DFT results

rhombohedral Hf8C3N2 (space group R-3m, No. 166)
functional: DFT-r2SCAN
principal plasma energy ratio ħω_p,mid/ħω_p,max: 1
integrated solar absorptance A_sol of an optically flat surface: 47 %
visible light transmittance of a film 200 nm thick: 0.00 %
plasmonic quality factor −ε1/ε2 at 555 nm: 0.02
optical reflectance for 555 nm light: 51 %
variation of reflectance R with polarisation at 555 nm: 5 points

trigonal Zr2Te3 (space group P-31c, No. 163)
functional: DFT-r2SCAN
principal plasma energy ratio ħω_p,mid/ħω_p,max: 1
integrated solar absorptance A_sol of an optically flat surface: 59 %
visible light transmittance of a film 10 nm thick: 45 %
plasmonic quality factor −ε1/ε2 at 633 nm: 0.00
optical reflectance for 633 nm light: 38 %
variation of reflectance R with polarisation at 633 nm: 12 points

tetragonal Ti2ON (space group P4/mmm, No. 123)
functional: DFT-r2SCAN
principal plasma energy ratio ħω_p,mid/ħω_p,max: 0.91
integrated solar absorptance A_sol of an optically flat surface: 15 %
visible light transmittance of a film 10 nm thick: 51 %
plasmonic quality factor −ε1/ε2 at 633 nm: 3.56
optical reflectance for 633 nm light: 88 %
mean interband contribution to Im ε between 800 and 2500 nm: 29.2

tetragonal CoMg3Sc4 (space group P4/mmm, No. 123)
functional: DFT-r2SCAN
principal plasma energy ratio ħω_p,mid/ħω_p,max: 1
integrated solar absorptance A_sol of an optically flat surface: 42 %
visible light transmittance of a film 10 nm thick: 32 %
plasmonic quality factor −ε1/ε2 at 633 nm: 0.25
optical reflectance for 633 nm light: 53 %
variation of reflectance R with polarisation at 633 nm: 10 points

orthorhombic RhSc3Si3 (space group Pnma, No. 62)
functional: DFT-r2SCAN
principal plasma energy ratio ħω_p,mid/ħω_p,max: 0.93
integrated solar absorptance A_sol of an optically flat surface: 50 %
visible light transmittance of a film 200 nm thick: 0.00 %
plasmonic quality factor −ε1/ε2 at 555 nm: 0.00
optical reflectance for 555 nm light: 47 %
variation of reflectance R with polarisation at 555 nm: 7 points

Ca6Zn2In (space group Immm)
functional: r2SCAN+rVV10
principal plasma energy ratio ħω_p,mid/ħω_p,max: 0.87
integrated solar absorptance A_sol of an optically flat surface: 36 %
visible light transmittance of a film 10 nm thick: 42 %
plasmonic quality factor −ε1/ε2 at 633 nm: 0.84
optical reflectance for 633 nm light: 65 %
variation of reflectance R with polarisation at 633 nm: 2 points

BaBi3O6 (space group R-3)
functional: r2SCAN+rVV10
remark: only rough, in a semimetal
principal plasma energy ratio ħω_p,mid/ħω_p,max: 0.22

triclinic Zr5C4 (space group P-1, No. 2)
functional: DFT-r2SCAN
principal plasma energy ratio ħω_p,mid/ħω_p,max: 0.88
integrated solar absorptance A_sol of an optically flat surface: 53 %
visible light transmittance of a film 10 nm thick: 30 %
plasmonic quality factor −ε1/ε2 at 633 nm: 0.00
optical reflectance for 633 nm light: 43 %
variation of reflectance R with polarisation at 633 nm: 3 points

orthorhombic FeMn3 (space group Immm, No. 71)
functional: DFT-r2SCAN
principal plasma energy ratio ħω_p,mid/ħω_p,max: 0.75
integrated solar absorptance A_sol of an optically flat surface: 38 %
visible light transmittance of a film 10 nm thick: 15 %
plasmonic quality factor −ε1/ε2 at 633 nm: 0.03
optical reflectance for 633 nm light: 63 %
variation of reflectance R with polarisation at 633 nm: 3 points

trigonal Sn4SbTe7 (space group P-3m1, No. 164)
functional: r2SCAN+rVV10
principal plasma energy ratio ħω_p,mid/ħω_p,max: 1
integrated solar absorptance A_sol of an optically flat surface: 45 %
visible light transmittance of a film 10 nm thick: 15 %
plasmonic quality factor −ε1/ε2 at 633 nm: 0.00
optical reflectance for 633 nm light: 58 %
variation of reflectance R with polarisation at 633 nm: 3 points

Bi3GeSe6 (space group R3)
functional: DFT-r2SCAN
principal plasma energy ratio ħω_p,mid/ħω_p,max: 1
integrated solar absorptance A_sol of an optically flat surface: 55 %
plasmonic quality factor −ε1/ε2 at 1064 nm: 0.00
optical reflectance for 1064 nm light: 39 %
variation of reflectance R with polarisation at 1064 nm: 2 points

tetragonal W4NbSi10 (space group I4/mmm, No. 139)
functional: DFT-r2SCAN
principal plasma energy ratio ħω_p,mid/ħω_p,max: 1
integrated solar absorptance A_sol of an optically flat surface: 55 %
visible light transmittance of a film 200 nm thick: 0.00 %
plasmonic quality factor −ε1/ε2 at 555 nm: 0.00
optical reflectance for 555 nm light: 47 %
variation of reflectance R with polarisation at 555 nm: 10 points